Computed values

Task: estimate the HSE06 result for As3Be4Rb (space group P4/mmm) (on the lattice of CsBe4As3).
Answer: calculated VBM–CBM gap 1.10 eV